| crystal | symmetry | case | method | remark | result |
|---|---|---|---|---|---|
| zinc selenide | - | Ti replacing Zn | r2SCAN with HSE06 band edges | - | number of unpaired spins in charge state +2 0.00; number of unpaired spins in charge state +1 1; number of unpaired spins in charge state 0 2 |
| K3VO3S | P21/m, No. 11 | S-on-O antisite, crystallographic site 2e, x/a = 0.69, y/b = 0.25, z/c = 0.52 | r2SCAN with HSE06 band edges | further charges may be stable | number of unpaired spins in charge state +2 0.00; number of unpaired spins in charge state +1 1; number of unpaired spins in charge state 0 0.00 |
| zinc cyanamide | I-42d, No. 122 | Al replacing Zn | r2SCAN with HSE06 band edges | further charges may be stable | number of unpaired spins in charge state +1 0.00; number of unpaired spins in charge state 0 1; number of unpaired spins in charge state -1 0.00; number of unpaired spins in charge state -3 0.00 |
| silver indium gallium selenide (Ag3InGa2Se6) | I-4, No. 82 | missing Se atom, Wyckoff position 8g (0.23, 0.26, 0.12) | r2SCAN+rVV10 with HSE06 band edges | further charges may be stable | number of unpaired spins in charge state +2 0.00; number of unpaired spins in charge state 0 0.00; number of unpaired spins in charge state -1 1 |